First-principles data

compound, symmetry, case, functional, result
HfMoC2, P63/mmc, (11-28) surface, r2SCAN meta-GGA, surface energy 3.0 J/m²
NaSr6O6(O2), P21/m, -, DFT (PBEsol), bulk modulus 74 GPa
In3GaO6, Pnma, -, r2SCAN meta-GGA, volume 12 Å³ per atom
Ag2BeSiSe2S2, Pc, -, r2SCAN+rVV10, volume 20 Å³ per atom